Calculated properties

| Formula | Symmetry | Theory | Remark | Elastic tensor component C13 [GPa] | Elastic tensor component C33 [GPa] | Elastic tensor component C44 [GPa] | Largest atomic spin magnetic moment [μB] | ν_H | Isotropic aggregate V_P [km s⁻¹] |
|---|---|---|---|---|---|---|---|---|---|
| Cr2Pt3 | I4/mmm | r2SCAN meta-GGA | doubtful: it relaxed to a cell whose proportions differ from the given one's by over 8% | 166.2 | 271.5 | 108.8 | 3.193 | 0.320 | 4.482 |